Simulation summary

When hexagonal Sr₂Pd₅Cd₅ in P6̄m2 is calculated with DFT-PBEsol, the D(E) averaged from about 0.4 eV below to about 0.4 eV above EF is 0.416 states/eV per atom. When rhombohedral TaCo₃ in R3̄m (uniaxially strained by +1.5% along [0001]) is calculated with DFT-PBE, the D(E) averaged from about 0.4 eV below to about 0.4 eV above EF is 1.140 states/eV per atom, the E_strained − E_unstrained is 3.074 meV/atom and the uniaxial stress (+ tensile, − compressive) is 5.712 GPa.